First-principles data

- ordered In0.8Ga0.2P0.8As0.2 [No. 8], ε_biax = +2% in the (001) plane, all other strains zero: PBE (remark: doubtful: the gap is so narrow that the bands may be inverted) effective mass of electrons 0.03 m0
- ordered Cd0.5Zn0.5Sc2O4 [No. 216], +1.5% [110]/[001] shear strain: r2SCAN effective mass of electrons 0.41 m0
- hexagonal lithium zinc antimonide [No. 186], at a pressure of 3 GPa: PBE+D3 (remark: doubtful) effective mass of electrons 0.13 m0
- Ga4Cl7 [No. 166]: rev-vdW-DF2 effective mass of electrons 0.74 m0